DFT results

crystal, theory, energy change from the start [eV]
"Si: silicon with 1 C added and 3 Si removed, in charge state −2, structure a87038", PBEsol, -0.19